| Formula | Case | Theory | Largest force drawing SiH2 back toward the surface [eV/Å] | Distance risen by the SiH2 when the restoring force peaks [angstrom] | Polar emission angle of SiH2 on clearing the surface [degrees] | Lateral kinetic energy of SiH2 as it clears the surface [eV] | Rotational and vibrational kinetic energy of SiH2 on leaving the surface [eV] | Slab kinetic energy as SiH2 clears the surface [eV] |
|---|---|---|---|---|---|---|---|---|
| Si(100)-(2×1), with one H on each dimer atom, then modified (added HCl: 0.8 per nm²) | recoil ejection of SiH2 from the surface, kick along the outward normal to the group SiH2 as a whole, which has 2 Si-Si bonds to the surface and whose Si lies 1.78 Å below the highest atom, 1.18 nm² cell at 0 K, one trajectory after a recoil of 6.438 eV | r2SCAN molecular dynamics | 3.58 | 0.97 | 24 | 0.02 | 0.25 | 0.82 |